First-principles data

formula & symmetry & functional & remark & energy of mixing from Tl2AlF5 and Ag2AlF5 in the I4mm structure [meV/atom] \\
\hline
TlAgAlF$_5$ & No. 44 & DFT-LDA & doubtful: it includes the strain energy of another functional's geometry & 23.32 \\
Tl$_3$AgAl$_2$F$_{10}$ & No. 25 & DFT-LDA & doubtful: it includes the strain energy of another functional's geometry & 14.47 \\